Computed values

Formula & System & Theory & Remark & Result \\
\hline
gas-phase ion-pair formation e⁻ + In(allyl) → In⁺ + allyl⁻ + e⁻ & - & B2GP-PLYP-D3(BJ)//ωB97X-D3(BJ) & not checked against measurements; a structure keeps a stray imaginary mode & thermochemical threshold E_th(0 K) 7.24 eV \\
hydrogen interstitial (H_i) in a-In-Ga-Zn-O with In:Ga:Zn = 2:1:1 & charge -1, with H bonded to In at 1.74 Å, and 2.52 Å from the nearest O & r2SCAN meta-GGA & a learned potential made the glass; this method's wavenumbers just missed their lab check & maximum harmonic vibrational wavenumber of H 1704 cm^-1; QTAIM charge of H -0.38 e \\